{"compound": "cubic Mo3Si", "space_group": "No. 223", "system": "one Ar atom captured by the Mo monovacancy, Ar coordinated by 10 Mo and 4 Si", "method": "r²SCAN", "minimum Ar-Mo distance [Å]": 2.39, "minimum Ar-Si distance [Å]": 2.82, "off-centre distance of argon from the closest ideal molybdenum site (vacated) [Å]": 0.00}